First-principles data

We ran HSE06 on MnCo4In3 (No. 166) (+1.5% equibiaxial strain in (0001)) and found that its density of states within about 0.2 eV of the Fermi level is 0.521 states/eV per atom, its spin polarisation near the Fermi level is -55.99 % and its largest spin moment on one atom is 3.911 μB. We ran PET-MAD-S 1.6 (machine-learned potential) on YRu3Si2 (No. 191) (+1% equibiaxial strain in (10-10)) and found that its energy relative to the unstrained cell is 3.145 meV/atom and its mean in-plane stress, positive in tension is 3.232 GPa. When Re3MoO12 (No. 47) is calculated with r²SCAN, the density of states within about 0.4 eV of the Fermi level is 0.191 states/eV per atom. We ran r²SCAN+D4 on BaLa5O8 (I-4) and found that its volume is 15.7 Å³ per atom.